We ran r²SCAN on the (10-10) surface of CaAuSb (P63mc) (4.0 Å film) and found that its average nearest-neighbour interatomic distance is 2.741 Å, its slab thickness d between the centres of the outermost atoms is 2.968 Å and its separation of the closest pair of atoms is 2.616 Å.
We ran PBEsol on rhombohedral intermetallic FeCo₄Ni₃ (11-20) (R3m, #160) (film thickness 4.9 Å) and found that its average nearest-neighbour interatomic distance is 2.358 Å, its slab thickness d between the centres of the outermost atoms is 3.752 Å and its separation of the closest pair of atoms is 2.342 Å.
When monoclinic intermetallic HfPd₂Au₆ (100) (C2/m, #12) (film thickness 11.7 Å) is calculated with r²SCAN, the average nearest-neighbour interatomic distance is 2.799 Å, the slab thickness d between the centres of the outermost atoms is 10.66 Å and the separation of the closest pair of atoms is 2.727 Å.
When hexagonal intermetallic ScCuIn (11-20) (P6₃/mmc, #194) (film thickness 6.7 Å) is calculated with r²SCAN, the average nearest-neighbour interatomic distance is 2.711 Å, the slab thickness d between the centres of the outermost atoms is 4.901 Å and the separation of the closest pair of atoms is 2.543 Å.
When tetragonal scandium zirconium germanide ScZrGe (001) (P4/nmm, #129) (film thickness 22.5 Å) is calculated with r²SCAN, the average nearest-neighbour interatomic distance is 2.856 Å, the slab thickness d between the centres of the outermost atoms is 20.17 Å and the separation of the closest pair of atoms is 2.807 Å.
We ran r²SCAN on monoclinic ruthenium nickel silicide Ru₄NiSi₅ (100) (C2/m, #12) (film thickness 5.9 Å) and found that its average nearest-neighbour interatomic distance is 2.356 Å, its slab thickness d between the centres of the outermost atoms is 4.500 Å and its separation of the closest pair of atoms is 2.270 Å.
We ran PBEsol on a (100)-oriented film of silver nickel oxide AgNiO₂ (about 10 Å thick, orientation given in the ordered crystal's axes, with sulfur in place of the outermost oxygen) and found that its average nearest-neighbour interatomic distance is 1.952 Å, its height difference Δz between the highest and lowest atoms is 10.05 Å and its distance from a substituent to the closest unsubstituted atom of the slab is 2.124 Å.
We ran PBEsol on orthorhombic calcium zinc germanide Ca₂Zn₃Ge (110) (Pmc2₁, #26) (film thickness 3.8 Å) and found that its average nearest-neighbour interatomic distance is 2.659 Å, its slab thickness d between the centres of the outermost atoms is 2.954 Å and its separation of the closest pair of atoms is 2.459 Å.